Relaxed structures from a DFT study of the reaction O-H* + O-SiHMe(OEt)* → (O)2SiHMe* + EtOH (later ligand exchange; following O-H* + SiHMe(OEt)2 → O-SiHMe(OEt)* + EtOH; the grafted Si is bonded to one O of the surface) on amorphous SiO2 with 4.1 OH per nm²

They can include metastable forms, forms that only their symmetry keeps from distorting, and reference structures, such as a clean host or a free molecule. Many lattices were held, and may come from another functional. Learned potentials proposed many of the starting structures, and made any amorphous part.

A slab (1 C, 14 H, 60 O and 30 Si atoms), relaxed in r2SCAN+rVV10 with the first 34 atoms held:
105
Lattice="12.0481 0 0 -0.1842 12.0409 0 0 0 27.5" pbc="T T F"
H 6.495 8.504 6
H 1.397 2.37 6.221
H 5.891 4.253 6.189
H 11.44 11.547 6.236
O 0.269 11.59 6.618
O 0.771 2.226 6.933
O 8.161 3.645 7.092
H 10.634 4.226 7.212
Si 6.606 3.958 7.436
Si 6.571 8.685 7.449
Si 0.771 0.764 7.654
O 7.192 10.182 7.744
H 2.94 4.14 7.884
Si 9.444 3.98 8.027
O 5.941 2.668 8.148
O 7.549 7.546 8.092
O 5.076 8.57 8.086
O 2.237 0.405 8.21
O 6.488 5.182 8.481
O 9.145 0.083 8.704
O 11.695 0.874 8.784
O 9.067 5.368 8.81
O 3.884 10.753 8.875
O 9.703 2.679 8.951
Si 7.654 6.183 8.968
Si 7.948 10.878 9
Si 3.326 0.06 9.346
Si 10.2 1.178 9.301
Si 4.285 9.267 9.312
O 8.806 9.659 9.647
O 2.968 8.441 9.835
O 6.863 11.426 10.101
O 5.329 9.28 10.562
O 2.308 11.819 10.685
Si 3.016 4.3 9.331
O 3.004 5.896 9.468
O 4.471 1.165 9.661
Si 5.364 2.517 9.667
O 4.387 3.752 9.99
O 1.81 3.599 10.159
O 7.326 6.407 10.542
Si 2.845 7.024 10.582
O 6.537 2.619 10.796
O 10.359 1.098 10.902
Si 9.197 9.469 11.214
O 1.406 6.797 11.3
O 11.735 3.29 11.549
O 10.684 9.999 11.486
O 4.132 7.033 11.585
Si 1.304 3.325 11.677
O 9.002 7.955 11.711
Si 7.114 11.494 11.702
O 9.053 3.188 11.756
Si 10.462 2.371 11.909
Si 4.963 8.403 11.913
O 7.982 0.863 12.033
Si 7.623 2.436 11.988
Si 7.658 7.075 11.97
Si 2.014 0.296 12.139
O 8.178 10.357 12.106
O 1.959 1.928 12.218
O 0.331 11.808 12.369
O 6.41 7.993 12.491
O 1.696 4.584 12.655
O 5.87 11.339 12.722
Si 1.183 6.132 12.773
Si 11.433 10.585 12.792
O 3.979 9.27 12.853
O 7.942 6.051 13.191
O 0.264 9.339 13.326
O 2.775 11.641 13.263
O 10.729 1.838 13.401
O 11.723 6.158 13.389
O 7.142 2.775 13.494
O 1.976 7.192 13.733
O 10.357 11.217 13.861
Si 3.385 10.299 13.954
Si 1.19 8.488 14.359
H 8.016 10.388 14.421
Si 5.967 11.295 14.374
Si 10.317 0.698 14.46
Si 8.265 6.524 14.726
O 9.702 7.314 14.675
O 8.772 0.989 14.83
Si 11.187 6.69 14.848
O 7.154 10.281 14.846
O 6.25 0.747 14.945
Si 7.393 1.88 14.85
O 2.294 9.534 14.885
O 4.588 10.699 14.938
H 7.035 8.379 15.157
O 7.124 7.437 15.38
O 0.145 7.845 15.419
O 11.285 0.896 15.742
O 8.493 5.221 15.692
O 11.101 5.473 15.909
H 7.518 3.765 15.976
O 7.271 2.835 16.126
H 11.41 0.166 16.351
Si 9.751 5.148 16.797
H 10.133 2.721 16.916
C 9.895 3.522 17.618
H 9.539 6.254 17.758
H 8.978 3.257 18.149
H 10.712 3.584 18.345

A slab (1 C, 14 H, 60 O and 30 Si atoms), relaxed in r2SCAN+rVV10 with the first 34 atoms held:
105
Lattice="12.0481 0 0 -0.1842 12.0409 0 0 0 27.5" pbc="T T F"
H 6.495 8.504 6
H 1.397 2.37 6.221
H 5.891 4.253 6.189
H 11.44 11.547 6.236
O 0.269 11.59 6.618
O 0.771 2.226 6.933
O 8.161 3.645 7.092
H 10.634 4.226 7.212
Si 6.606 3.958 7.436
Si 6.571 8.685 7.449
Si 0.771 0.764 7.654
O 7.192 10.182 7.744
H 2.94 4.14 7.884
Si 9.444 3.98 8.027
O 5.941 2.668 8.148
O 7.549 7.546 8.092
O 5.076 8.57 8.086
O 2.237 0.405 8.21
O 6.488 5.182 8.481
O 9.145 0.083 8.704
O 11.695 0.874 8.784
O 9.067 5.368 8.81
O 3.884 10.753 8.875
O 9.703 2.679 8.951
Si 7.654 6.183 8.968
Si 7.948 10.878 9
Si 3.326 0.06 9.346
Si 10.2 1.178 9.301
Si 4.285 9.267 9.312
O 8.806 9.659 9.647
O 2.968 8.441 9.835
O 6.863 11.426 10.101
O 5.329 9.28 10.562
O 2.308 11.819 10.685
Si 3.02 4.299 9.33
O 3.011 5.895 9.464
O 4.47 1.165 9.66
Si 5.365 2.515 9.667
O 4.391 3.752 9.99
O 1.815 3.596 10.157
O 7.325 6.405 10.542
Si 2.847 7.022 10.578
O 6.538 2.61 10.796
O 10.356 1.097 10.902
Si 9.198 9.468 11.214
O 1.404 6.79 11.288
O 11.735 3.291 11.54
O 10.683 9.997 11.495
O 4.131 7.032 11.584
O 9.049 3.188 11.748
Si 1.304 3.322 11.673
O 9.002 7.953 11.71
Si 7.114 11.492 11.703
Si 10.46 2.375 11.903
Si 4.962 8.403 11.913
O 7.978 0.86 12.049
Si 7.622 2.435 11.989
Si 7.657 7.076 11.969
Si 2.011 0.29 12.141
O 8.175 10.353 12.103
O 1.952 1.924 12.22
O 0.331 11.801 12.377
O 6.409 7.992 12.49
O 1.694 4.582 12.653
O 5.867 11.331 12.718
Si 1.181 6.132 12.763
Si 11.419 10.589 12.807
O 3.979 9.267 12.853
O 7.941 6.054 13.194
O 2.776 11.638 13.263
O 10.724 1.853 13.399
O 11.719 6.149 13.376
O 0.234 9.341 13.362
O 7.142 2.788 13.492
O 1.968 7.198 13.72
O 10.327 11.239 13.847
Si 3.385 10.295 13.956
Si 1.182 8.485 14.369
H 8.034 10.405 14.448
Si 5.971 11.291 14.369
Si 10.321 0.708 14.466
Si 8.262 6.534 14.726
O 9.707 7.304 14.683
Si 11.188 6.67 14.84
O 7.161 10.285 14.847
O 6.263 0.745 14.931
O 8.793 1.051 14.875
Si 7.386 1.897 14.853
O 2.296 9.524 14.884
O 4.592 10.698 14.936
H 7.048 8.4 15.159
O 7.127 7.455 15.377
O 0.156 7.806 15.428
O 11.325 0.732 15.733
O 8.472 5.229 15.697
O 11.09 5.43 15.88
H 7.443 3.787 15.977
O 7.211 2.854 16.125
H 11.502 1.566 16.175
H 9.794 2.647 16.818
Si 9.742 5.117 16.775
C 9.855 3.457 17.547
H 9.574 6.187 17.781
H 10.796 3.385 18.101
H 9.034 3.302 18.251
